According to HSE06, a substitutional ruthenium atom (Ru_C) in carbon in Fd-3m, no. 227 (charge -1, spin 1/2, about C3v symmetry, nucleus: Ru with 12 C at 1.81 to 2.58 Å, part of the defect and with the most spin) (remark: not checked against measurements) has a quadrupole coupling eQVzz/h of ¹⁰¹Ru of -331 MHz and a field-gradient asymmetry η of 0.00.

According to DD-PBE0 on HSE06 geometries, a ruthenium substitutional on titanium (Ru_Ti) in tetragonal strontium titanium trioxide (charge +2, spin 1, about C1 symmetry, nucleus: Ru with 6 O at 1.86 to 1.97 Å, part of the defect and with the most spin) (remark: not checked against measurements; some of the distortion may be the host's own) has a quadrupole coupling eQVzz/h of ¹⁰¹Ru of -84.1 MHz.